DFT results

A sheet of Si₂GeP₃ was studied in DFT-HSE06 (remark: doubtful: it includes the strain energy of another functional's geometry), where its alloy formation energy referenced to the corresponding GeP and SiP sheets equals 7.986 meV per atom.
Within DFT-PBE, a sheet of Si₅GeP₆ is found to have an alloy formation energy referenced to the corresponding GeP and SiP sheets of 4.969 meV per atom.